Calculated properties

Ge2S3Se in Cm, No. 8, I-for-Se substitution, 1 out of 6 | r²SCAN+D3(BJ) | substitution energy 0.83 eV